Computed values

[PET-OMat-S (machine-learned potential)] trigonal TiMoS3Te [P3m1], neutral Te on the Mo site, 24-atom supercell, elemental reference states (remark: doubtful: it includes the strain energy of another functional's geometry): defect formation energy = 4.55 eV
[LDA] PdAu2 [Cmcm], (001) surface, 10.3 Å film (remark: doubtful: it includes the strain energy of another functional's geometry): surface energy = 1.87 J/m2